Simulation summary

Crystal	Symmetry	Case	expt.	Theory	Remark	Result
rock-salt WC	-	-	WC (P-6m2): shear modulus = 270 GPa (298 K), Young's modulus = 703 GPa (298 K), Poisson's ratio = 0.21 (ceramic, typical value)	PET-MAD-S 1.6 (machine-learned potential)	-	Voigt–Reuss–Hill shear modulus 125.2 GPa; aggregate Young's modulus Y (VRH) 334.1 GPa; elastic stiffness constant C11 726.1 GPa; elastic stiffness constant C12 143.2 GPa; elastic stiffness constant C44 65.21 GPa; Poisson's ratio (Hill) 0.335
Ti2CoAl	P4/mmm	-	-	MACE-MPA-0 (machine-learned potential)	-	Voigt–Reuss–Hill shear modulus 42.51 GPa; aggregate Young's modulus Y (VRH) 115.7 GPa; elastic stiffness constant C11 176.4 GPa; elastic stiffness constant C12 90.79 GPa; elastic stiffness constant C13 144.8 GPa; elastic stiffness constant C33 198.3 GPa
Cd6S4SeTe	P3m1, trigonal	-	-	SevenNet-0 (machine-learned potential)	-	Voigt–Reuss–Hill shear modulus 13.35 GPa; aggregate Young's modulus Y (VRH) 36.50 GPa; elastic stiffness constant C11 63.79 GPa; elastic stiffness constant C12 37.96 GPa; elastic stiffness constant C13 33.86 GPa; elastic stiffness constant C33 72.95 GPa
rock-salt LaN	Fm-3m, cubic	-	-	DFT-PBE	-	Voigt–Reuss–Hill shear modulus 66.88 GPa; aggregate Young's modulus Y (VRH) 169.6 GPa; elastic stiffness constant C11 202.7 GPa; elastic stiffness constant C12 81.60 GPa; elastic stiffness constant C44 71.49 GPa; Poisson's ratio (Hill) 0.268
SnSi7C8	R3m, rhombohedral	-	-	PET-MAD-S 1.6 (machine-learned potential)	-	Voigt–Reuss–Hill shear modulus 154.9 GPa; aggregate Young's modulus Y (VRH) 367.6 GPa; elastic stiffness constant C11 432.4 GPa; elastic stiffness constant C12 88.69 GPa; elastic stiffness constant C13 57.91 GPa; elastic stiffness constant C33 486.2 GPa
akimotoite (MgSiO3)	-	-	shear modulus = 132 GPa (akimotoite), C11 = 472 GPa (ilmenite, single crystal), C12 = 168 GPa (ilmenite structure, 298 K), C13 = 70 GPa (ilmenite, single crystal); MgSiO3 (phase not stated): Young's modulus = 90 GPa (ceramic)	DFT-PBE	-	Voigt–Reuss–Hill shear modulus 117.0 GPa; aggregate Young's modulus Y (VRH) 290.8 GPa; elastic stiffness constant C11 416.6 GPa; elastic stiffness constant C12 138.7 GPa; elastic stiffness constant C13 68.48 GPa
K2CaNI	P4/mmm, tetragonal	-	-	DFT-PBE	-	Voigt–Reuss–Hill shear modulus 13.99 GPa; aggregate Young's modulus Y (VRH) 34.16 GPa; elastic stiffness constant C11 31.33 GPa; elastic stiffness constant C12 4.38 GPa; elastic stiffness constant C13 12.66 GPa; elastic stiffness constant C33 87.88 GPa
AgAl5	C2/m, monoclinic	-	-	EAM (force field)	-	Voigt–Reuss–Hill shear modulus 27.23 GPa; aggregate Young's modulus Y (VRH) 74.28 GPa; Poisson's ratio (Hill) 0.364; speed of sound (longitudinal, polycrystalline) 5.613 km s⁻¹; shear sound speed (polycrystalline) 2.598 km s⁻¹; elastic Debye temperature θ_D 341.2 K
NaCl-type SnS	-	-	SnS (Pnma): shear modulus = 14.5 GPa (ultrasonic pulse echo), Young's modulus = 39.6 GPa (ultrasonic pulse echo), Poisson's ratio = 0.37 (ultrasonic pulse echo)	CHGNet 0.3.0 (machine-learned potential)	-	Voigt–Reuss–Hill shear modulus 5.46 GPa; aggregate Young's modulus Y (VRH) 15.68 GPa; elastic stiffness constant C11 66.09 GPa; elastic stiffness constant C12 27.40 GPa; elastic stiffness constant C44 1.46 GPa; Poisson's ratio (Hill) 0.435
B1 InN	-	lattice parameters set to ZrN values	-	DFT-PBE	-	Voigt–Reuss–Hill shear modulus 120.5 GPa; aggregate Young's modulus Y (VRH) 307.0 GPa; elastic stiffness constant C11 370.3 GPa; elastic stiffness constant C12 153.8 GPa; elastic stiffness constant C44 129.5 GPa
ZrWS2Se2	Pm	-	-	GFN1-xTB (tight binding)	doubtful: it relaxed to a cell whose proportions differ from the given one's by over 8%	Voigt–Reuss–Hill shear modulus 21.40 GPa; aggregate Young's modulus Y (VRH) 56.48 GPa
V2MnRu	P4/mmm, tetragonal	-	-	SevenNet-l3i5 (machine-learned potential)	-	Voigt–Reuss–Hill shear modulus 73.97 GPa; aggregate Young's modulus Y (VRH) 205.3 GPa; elastic stiffness constant C11 405.4 GPa; elastic stiffness constant C12 241.5 GPa; elastic stiffness constant C13 254.6 GPa; elastic stiffness constant C33 424.9 GPa